Computed values

We ran transition-state theory on rev-vdW-DF2//r2SCAN+rVV10 on the etch step (*Si)2(*SiF)GeF + HF(g) → (*Si)(*SiF)GeF2 + *SiH (HF breaking the Ge-Si back bond) on Si0.5Ge0.5(100)-(2×1), with one F on each dimer atom (at a site where one Ge atom starts bonded to F at 1.74, Si at 2.40, Si at 2.41, Si at 2.46 Å, 1.22 nm² cell) (remark: r2SCAN+rVV10 missed its lab check on barriers; one random arrangement of the alloy) and found that its log10 of the rate of crossing the barrier in s⁻¹ (from the gas at 1 Torr, per free site, 25 °C) is -16.9, its log10 of the rate of crossing the barrier in s⁻¹ (from the gas at 1 Torr, per free site, 250 °C) is -8.4, its log10 of the rate of crossing the barrier in s⁻¹ (from the gas at 1 Torr, per free site, 600 °C) is -3.8, its log10 of the rate constant of crossing the barrier in s⁻¹ (from the adsorbed state, 25 °C) is -14.6, its log10 of the rate constant of crossing the barrier in s⁻¹ (from the adsorbed state, 250 °C) is -2.9 and its log10 of the rate constant of crossing the barrier in s⁻¹ (from the adsorbed state, 600 °C) is 3.3. When an N vacancy near the interface of Si3N4 on the polar faces of GaN (5.3 Å from the N-face GaN (000-1) interface (interface 2) into the amorphous Si3N4, bonded to 3 Si) is calculated with HSE06 (remark: one site in one model), the net spin moment (charge state +2) is 1 μB, the shortest distance across the vacancy, Si-Si (charge state +2) is 3.14 Å and the largest Hirshfeld spin of one atom, on Si (charge state +2) is 0.51 μB. When hydrogen transfer from adsorbed Ta(NH2)Br5 to the N-terminated ε-TaN(10-11) surface to form adsorbed Ta(NH)Br5 is calculated with harmonic transition-state theory on r2SCAN+rVV10//rev-vdW-DF2 (remark: the same calculation in rev-vdW-DF2 missed its lab check on barriers; a lower path, on which other bonds change too, may exist; the barrier may be far too high, as the path may not begin at the reactant's lowest pose), the log10 of the forward rate constant in s⁻¹ (200 °C) is 3.5, the log10 of the forward rate constant in s⁻¹ (300 °C) is 4.9, the log10 of the forward rate constant in s⁻¹ (400 °C) is 5.8 and the log10 of the backward rate constant in s⁻¹ (300 °C, per site at unit coverages) is -7.2. When an O atom (neighbours In at 2.08 Å (which has 5 O), In at 2.12 Å (5 O), In at 2.17 Å (6 O); 2.54 Å from the defect) at an O vacancy holding two H (charge 0; as two H on metals; the missing O was bonded to 1 In, 1 Ga and 2 Zn; nearest metals Ga at 1.9 Å, Zn at 2.2 Å, In at 2.4 Å, Zn at 2.5 Å and Ga at 3.5 Å) in non-crystalline InGaZnO4 formed by cooling at 3 kelvin per picosecond is calculated with HSE06 ΔSCF on r2SCAN geometries (remark: not checked against measurements; a learned potential made the glass), the core-level O 1s binding-energy shift (relative to its element's mean in the defect-free film) is -0.33 eV. We ran vdW-DF2 on C5Me5H adsorbed on bare Cu(111) (coverage 1.14 per nm², intact) (remark: the same calculation in r2SCAN+rVV10 missed its lab check) and found that its adsorption energy (negative if bound) is -0.77 eV. We ran LDA on r2SCAN+rVV10 geometries on a slab model of the monoclinic ZrO2 (-101) surface (P21/c, free-standing, 8 cation layers) (3 O replaced by 2 F apiece on each surface per 35 Å² cell) (remark: not checked against measurements) and found that its surface energy (mean of both faces, relative to the crystal and free HF and H2O at 0 K) is -1.03 J/m2, its energy relative to the bulk monoclinic (P21/c) phase and free HF and H2O at 0 K is -283.8 meV per cation, its energy change from the bare film (per O replaced by 2 F, taking up HF and giving off H2O, negative if favorable) is -1.873 eV and its magnitude of the difference between its faces' vacuum levels is 0.00 eV. When MoH/Mo(110) is calculated with RPBE//rev-vdW-DF2 (remark: the same calculation in rev-vdW-DF2 missed its lab check), the formation energy (against Mo(s) and H2(g)) is 0.58 eV. When the complex formed by N replacing O and C replacing O in hafnium zirconate [Pc] (atomically ordered alloy, global-minimum geometry for each charge state q) is calculated with DD-r2SCAN (remark: its two charges lie on unlike sites or axes; not checked against measurements), the transition level above valence band (+3/+1) is 3.27 eV, the pressure coefficient of the transition level's height above the valence band (+3/+1) is -7 meV/GPa and the pressure coefficient of the transition level's depth below the conduction band (+3/+1) is 20 meV/GPa. When polar o-ZrO2 (Pca21) with 12.5% Y on the cation sublattice, 3.12% compensating vacancies on the O sublattice and sequential dopant filling of neighboring cation planes normal to the a axis (fully relaxed Zr28Y4O62 supercell) is calculated with r2SCAN+rVV10 (remark: the polar phase is strongly distorted), the volume per cation site is 34.41 Å³ and the mean polar displacement of the anions from their fluorite sites is 0.215 Å. We ran r2SCAN on an additional palladium atom in the amorphous Ti37Al27C36 matrix (initially placed in the largest voids and relaxed, averaged over sites) (remark: not checked against measurements; a learned potential made the glass) and found that its solution energy (against bulk Pd) is -0.96 eV. We ran optB88-vdW//rev-vdW-DF2 on the reaction Ni(iPr-dad)* → Ni* + iPr-dad* on Si-terminated NiSi2(111) (iPr-dad: 1,4-diisopropyl-1,4-diazabutadiene) (remark: the same calculation in rev-vdW-DF2 missed its lab check; the saddle has no imaginary mode on a rigid slab; the barrier may be too low, as DFT didn't follow the whole path) and found that its activation barrier from the adsorbed reactant is 0.61 eV. When the reaction CH3C(CH2)N* → CH3CCH2* + N* on Al-terminated θ-CuAl2(001) is calculated with RPBE//rev-vdW-DF2, the activation barrier from the adsorbed reactant is 1.08 eV. We ran ωB97X-D3(BJ) on gaseous SiH2(NMe2) (name: (dimethylamido)dihydridosilicon) and found that its zero-point energy is 2.683 eV. When TiNiSi-type SnPtLa [Pnma] (r²SCAN geometry, b < a < c setting) is calculated with r2SCAN + SOC + Boltzmann transport with a constant mean free path (remark: the same calculation in r2SCAN missed its lab check; the mean Hall coefficient's sign depends on the scattering that is assumed; so anisotropic that a polycrystal's value can lie far from the mean), the ordinary weak-field Hall coefficient at 295 K (negative if electron-like) (field along a) is 5.17 ×10⁻¹⁰ m³/C, the ordinary weak-field Hall coefficient at 295 K (negative if electron-like) (field along b) is -9.33 ×10⁻¹⁰ m³/C, the ordinary weak-field Hall coefficient at 295 K (negative if electron-like) (field along c) is 4.34 ×10⁻¹⁰ m³/C and the ordinary weak-field Hall coefficient at 295 K (negative if electron-like) (averaged over directions) is 0.061 ×10⁻¹⁰ m³/C. We ran PBEsol on the band of the C-H stretch of CH3 bonded to N (the 3rd highest in wavenumber of 3 such; 3 modes per cell) at the reacting site after the step N-H* + SiMe2(NMe2)2 → N-SiMe(NMe2)2* + CH4 on β-phase Si3N4 (0001) surface with areal densities of 6.0 NH2/nm² and 6.0 NH/nm² (cell area 1.5 nm²) (remark: not checked against measurements; the product may have lower forms; rough, from few k-points) and found that its infrared intensity (per cell, summed over both in-plane directions) is 240 km/mol. We ran HSE06 on the complex formed by a Fe interstitial and a substitutional B dopant in elemental silicon-I (charge 0, spin 3/2, about C3v symmetry, nucleus: Si with 4 Si at 2.35 to 2.36 Å, 4.62 Å from the atom with the most spin, mean of 3 alike) (remark: the isotropic part lacks core polarization) and found that its isotropic ²⁹Si hyperfine coupling a is -3.68 MHz and its axial ²⁹Si hyperfine coupling b (A∥ = a + 2b) is -0.45 MHz.